| Compound | System | Method | Remark | Minimum energy thermochemically required for the reaction at 0 K [eV] |
|---|---|---|---|---|
| gas-phase dissociative electron attachment e⁻ + PtCpMe3 → PtCpMe2⁻ + CH3 | - | r2SCAN-D4//ωB97X-D3(BJ) | not checked against measurements | 0.52 |
| gas-phase dissociative electron attachment e⁻ + Co(CO)2(NO)(SMe2) → Co(CO)2(SMe2)⁻ + NO | - | B2GP-PLYP-D3(BJ)//ωB97X-D3(BJ) | not checked against measurements; the double hybrid and the other functionals disagree | -2.47 |
| the gas-phase dissociative electron attachment e⁻ + YCp2Br → YCp2⁻ + Br | - | r2SCAN-D4//ωB97X-D3(BJ) | not checked against measurements | 4.44 |
| gas-phase dissociative ionization e⁻ + Co(MeCp)H → CoH + MeCp⁺ + 2 e⁻ | - | CCSD(T)//ωB97X-D3(BJ) | not checked against measurements; spin-contaminated; a ground state's spin is unsure | 11.70 |
| gas-phase ion-pair formation e⁻ + La(NH2)(NMe2)2 → La(NMe2)2⁺ + NH2⁻ + e⁻ | - | B2GP-PLYP-D3(BJ)//ωB97X-D3(BJ) | not checked against measurements | 7.90 |
| gas-phase dissociative ionization e⁻ + Ni(Me-amd)2 → Ni(Me-amd) + Me-amd⁺ (rearranged) + 2 e⁻ | Me-amd: N,N'-dimethylacetamidinato | ωB97M-V//ωB97X-D3(BJ) | not checked against measurements | 11.78 |
| neutral loss of H2O on electron ionization of gaseous TiCl4(OH2) (products: TiCl4⁺ + H2O + 2 e⁻) | - | CCSD(T)//ωB97X-D3(BJ) | not checked against measurements; some of this molecule's thresholds have a large triples correction | 11.69 |
| AlCl3⁻ formation by DEA to AlCl3(py) with loss of pyridine in the gas phase | py: pyridine | CCSD(T)//ωB97X-D3(BJ) | not checked against measurements | 0.45 |